{"formula": "diamond cubic Si", "sg": "Fd-3m", "case": "Se on Si's site next to Zn on Si's site, charge +1, spin 1/2, about Cs symmetry", "xc": "DD-PBE0 on HSE06 geometries", "remark": "probably depends on the cell's size", "integrated spin density summed over all Se sites [electrons]": 0.01, "integrated spin density summed over all Si sites [electrons]": 0.90, "integrated spin density summed over all Zn sites [electrons]": 0.09}